wolframite-type NiWO4 by r2SCAN (remark: not the ground state) -> shortest distance from O to its first shell of neighbours 1.801 Å, longest distance from O to its first shell of neighbours 2.119 Å
monoclinic LaScHf2O7 (No. 5) by PBEsol -> shortest distance from O to its first shell of neighbours 1.952 Å, longest distance from O to its first shell of neighbours 2.278 Å